Computed values

| formula | space group | system | theory | remark | result |
|---|---|---|---|---|---|
| HfGeN2O | Cc | - | GW (G0W0@r2SCAN) | - | calculated bandgap 4.9 eV |
| TaNbPdTe6 | Cm | - | r2SCAN+rVV10 | - | volume 27 A^3/atom |
| In5GaSb6 | C222 | - | PET-MAD-S 1.6 (machine-learned potential) | - | isotropic shear modulus μ (Hill approximation) 21.91 GPa; E_VRH 56.31 GPa; VRH Poisson's ratio 0.285; empirically estimated Vickers hardness 3.308 GPa; longitudinal wave velocity of the polycrystalline aggregate 3.605 km/s; transverse acoustic velocity vT in polycrystalline form 1.977 km/s |
| Ta2MoPt | P4/mmm | - | MACE-MPA-0 (machine-learned potential) | - | isotropic shear modulus μ (Hill approximation) 71.15 GPa; E_VRH 194.2 GPa; single-crystal elastic constant C11 359.5 GPa; single-crystal elastic constant C12 208.2 GPa; single-crystal elastic constant C13 183.2 GPa; single-crystal elastic constant C33 300.8 GPa |
| Y3Pt2In3 | P-62m | - | SevenNet-0 (machine-learned potential) | without LO-TO splitting | highest Γ-point phonon frequency 153 cm^-1 |
| Zr6MoWN12 | Cm | - | hybrid DFT (HSE06) | - | calculated smallest direct gap 2.841 eV |
| C2Cl4N3P | Cmcm | pressure: 8 GPa | PET-MAD-S 1.6+D3(BJ) (machine-learned potential) | - | volume 15 A^3/atom |
| Ge3Si4C3 | Cm | pressure: 16 GPa | DFT (r2SCAN) | - | volume 13 A^3/atom |
| SrY2H8 | P4/mmm | - | SevenNet-l3i5 (machine-learned potential) | - | lowest ω_opt(Γ) (< 0 if imaginary) 94.68 cm^-1 |
| Nb2Hf2S7Te | Pm | - | TASK | - | average DOS within approximately ±0.4 eV of the Fermi level 0.526 states/eV per atom |
| PtHgF6 | R-3 | with the lattice vectors of NiHgF6 | SevenNet-l3i5+D3(BJ) (machine-learned potential) | - | single-crystal elastic constant C44 19.79 GPa; VRH Poisson's ratio 0.396; longitudinal wave velocity of the polycrystalline aggregate 3.158 km/s; transverse acoustic velocity vT in polycrystalline form 1.310 km/s; elastic Debye temperature θD 187.5 K |
| NaAgTa2N4 | P1 | pressure: 8 GPa | DFT (r2SCAN) | - | unit-cell edge length a 5.703 angstrom; cell length b 5.710 angstrom; unit cell dimension c 11.26 angstrom; crystallographic density Dx 8.056 g cm⁻³; mean nearest-neighbour distance 2.017 angstrom; minimum distance from Na to its nearest neighbors 2.286 angstrom |
| MoMnCl5 | C2/c | - | DFT (r2SCAN) | - | formation energy -1.3 eV atom⁻¹ |
| Au2CdSiS2Se2 | C2 | - | mBJ | - | harmonic mean of the directional hole effective masses 0.853 mₑ |
| Na3Ag3As2 | R-3m | +1.2% strain applied along the [1-100] axis | DFT (r2SCAN) | - | calculated smallest direct gap 0.780 eV |
| Hf4SnS9Se | P3m1 | pressure: 2 GPa | r2SCAN+D3(BJ) | - | harmonic mean of the directional hole effective masses 0.330 mₑ |